According to PBEsol on HSE06 geometries, Mg on B's site in h-BN (P63/mmc) (at the measured lattice, charge +1, spin 1, about C3v symmetry, nucleus: B with 3 N at 1.44 Å, 3.75 Å from the atom with the most spin, mean of 6 alike) has an a_iso(¹¹B) of 1.39 MHz, a b(¹¹B) (A∥ = a + 2b) of 0.51 MHz, an e²qQ/h for ¹¹B of 3.45 MHz and a Voronoi spin population of the atom of 0.004 electrons.